Computed values

According to HSE06, a strontium substitutional on hafnium (SrHf) in polar orthorhombic HfO$_2$ (Pca2$_1$) (charge -1, spin 1/2, about C1 symmetry, nucleus: Sr with 8 O at 2.32 to 3.04 Å, part of the defect, 2.33 Å from the atom with the most spin) (remark: this charge is never the stable one; the electron may be partly the host's own) has a ⁸⁷Sr quadrupolar coupling constant C$_Q$ of -57.4 MHz, an EFG asymmetry parameter η of 0.72, a net unpaired spin inside the atomic Voronoi polyhedron of 0.022 electrons, a net s-electron spin within the atom's projector augmented-wave sphere of 0.007 electrons, a spin-up minus spin-down p occupation in the atom's PAW sphere of 0.013 electrons and a d-projected spin magnetization within the atom's PAW sphere of 0.013 electrons.